{"formula": "beta-carborundum", "case": "palladium substituting for silicon (Pd_{Si}), charge state +2, free-carrier scattering neglected", "xc": "HSE06 (partly with r2SCAN force constants) + T-matrix and Boltzmann transport", "remark": "the same calculation in r2SCAN missed its lab check on dopants that give free carriers; the defect's scattering is probably a little low; may not be converged in the phonon mesh; from a small supercell, whose images affect the defect strongly", "defect concentration nd that lowers κL by 10% at room temperature [cm⁻³]": 1.8e+18, "defect concentration nd that lowers κL by 50% at room temperature [cm⁻³]": 4.9e+19}
{"formula": "monoclinic hafnium dioxide", "case": "fluorine substituting for oxygen (F_{O}), O site with CN = 3, q = +1, defect conc. 1E20/cm3, excl. free-carrier scattering, direction-averaged", "xc": "r2SCAN + T-matrix and Boltzmann transport", "remark": "this method missed its lab check on dopants that give free carriers; the host's anharmonic force constants fit less well than usual", "κL (300 K, defect mass perturbation only) [W m⁻¹ K⁻¹]": 13.0}
{"formula": "B2 nickel monoaluminide", "case": "yttrium substituting for nickel (Y_{Ni})", "xc": "GGA-PBEsol", "remark": "not checked against measurements", "change in defect formation energy at -1.5% volumetric strain under hydrostatic deformation [meV]": 339, "change in defect formation energy at +1.5% volumetric strain under hydrostatic deformation [meV]": -331, "ΔEf at -2% biaxial strain in the (001) plane [meV]": 225, "ΔEf at +2% biaxial strain in the (001) plane [meV]": -410, "ΔE^f (σ ∥ [100], ε = -1%) [meV]": 37, "ΔE^f (σ ∥ [100], ε = +1%) [meV]": -57}
{"formula": "non-crystalline SiCN hydrogenated to 21 at.% H (cell formula Si46N32C26H28)", "case": "reaction Si-C + NH3 → Si-NH2 + H-C of one molecule with one Si-C bond, single site chosen for low TS energy, bond length: 1.96 Å, attacked Si coordination: 1 H + 3 C, leaving C coordination: 4 Si, angles to the bond at that C: 87°, 99°, 117°", "xc": "PBE0-D3(BJ) on r2SCAN+rVV10 geometries", "remark": "the glass is a bond-switching model; this glass's gap and easiest reactions may be those of defects", "calculated Γ-point band gap of the cell before the molecule is introduced [eV]": 4.65, "calculated Eg(Γ) of the cell in the reactant complex [eV]": 4.66, "calculated Eg (supercell, Γ, product state) [eV]": 4.58}
{"formula": "monoclinic ZrO2", "sg": "P21/c", "case": "C on O's site next to interstitial H, charge 0, spin 1/2, on the O site with 3 Zr at a mean 2.09 Å, about C1 symmetry, nucleus: O with 4 Zr at 2.17 to 2.31 Å, 2.91 Å from the atom with the most spin", "xc": "HSE", "remark": "this charge is never the stable one", "¹⁷O HFC principal value Aii (lowest in magnitude) [MHz]": -6.17, "¹⁷O principal hyperfine coupling constant (middle by magnitude) [MHz]": -6.26, "¹⁷O HFC principal value Aii (greatest in magnitude) [MHz]": -15.6, "core-polarization contribution to the ¹⁷O isotropic hyperfine coupling constant [MHz]": 2.29}
{"formula": "Si(111) with one H on each top Si atom", "case": "etch step (*Si)3SiH + H2O(g) → (*Si)2SiH(OH) + *SiH (H2O breaking the Si-Si back bond), 1.15 nm² slab cell", "xc": "r2SCAN+rVV10", "Si-O separation at the saddle point (bond formed in the reaction) [Å]": 1.81, "Si-H separation at the saddle point (bond formed in the reaction) [Å]": 1.83, "O-H separation at the saddle point (bond broken in the reaction) [Å]": 1.15, "Si-Si interatomic distance at the saddle point, a bond the reaction breaks [Å]": 3.07, "ν_imag of the transition state (lower bound) [cm⁻¹]": 776}
{"formula": "oxygen interstitial defect in a-Ga-Zn-O, Ga/Zn = 5/1", "case": "at a site where it rests at charge 0 as a peroxide ion, with O bonded to Ga at 1.90 Å, Ga at 2.23 Å, Zn at 2.36 Å, and O bonded to Ga at 1.96 Å, Ga at 2.08 Å, Fermi level at the conduction band minimum, against ½O2", "xc": "DD-PBE0", "remark": "a learned potential made the glass; not checked against measurements, and a related check on crystals missed; a single hole may be bound too weakly; one site in one model", "energy required to form the defect in charge state -1 [eV]": -0.78}
{"formula": "amorphous GaZnO_x (Ga/Zn = 1/1)", "case": "13 O atoms (those within 4 Å of the defect) at interstitial H (charge -1; as H on metal; nearest metals Zn at 1.7 Å, Zn at 1.8 Å, Ga at 2.5 Å, Zn at 3.1 Å and Ga at 3.3 Å)", "xc": "r²SCAN", "remark": "not checked against measurements; a learned potential made the glass; usually not the lowest form at this charge; without the cell's charged background, about 0.2 eV higher per unit of positive charge", "mean O 1s ΔBE (initial state, same atoms, defective minus defect-free) [eV]": -0.18}
{"formula": "polar orthorhombic (Pca21) HfO2 with Gd on 6.25% of the cation sites and compensating vacancies on 1.56% of the O sites", "case": "(111) film at -3% biaxial strain, one quasi-random Hf30Gd2O63 cell, single domain, axis 1 the long one and 3 along the polarization as counted from fluorite", "xc": "r²SCAN", "remark": "not checked against measurements", "C44 [GPa]": 90, "C55 [GPa]": 83, "C66 [GPa]": 126}
{"formula": "Sn-doped InGaZnO4 (R3m, 4% of In sites, 4.9×10²⁰ cm⁻³)", "case": "crystal with separate Ga and Zn layers, neutral dopants in a periodic supercell, undoped r2SCAN lattice parameters, without SOC", "xc": "TASK on r2SCAN geometries", "remark": "not checked against measurements", "rms electron–impurity matrix element times supercell volume at momentum transfer 0.50 Å⁻¹, 0.80 eV from the band edge [eV Å³]": 100}
{"formula": "silanol-terminated SiO2(101) in the α-cristobalite structure, αOH = 4.9 OH/nm² (single silanols only)", "case": "reaction O-Hf(NEt2)3* + H → O-Hf(NEt2)2(NEtCHMe)* + H2 (hydrogen abstraction by a radical; following O-H* + Hf(NEt2)4 → O-Hf(NEt2)3* + HNEt2; the grafted Hf is bonded to one O and one OH of the surface), in-plane supercell area 1.63 nm²", "xc": "r2SCAN+rVV10", "ZPE correction to the reaction energy, separated reactants → separated products [eV]": -0.08}
{"formula": "reaction MoCp(CO)3* → MoCp(CO)2* + CO* on Mo(110)", "xc": "harmonic transition-state theory on RPBE//rev-vdW-DF2", "log10(k1/s⁻¹), forward step, T = 200 °C": 8.8, "log10(k1/s⁻¹), forward step, T = 300 °C": 9.6, "log10(k1/s⁻¹), forward step, T = 400 °C": 10.2, "log10 kb (s⁻¹ per site, unit coverages) at 300 °C": 7.9}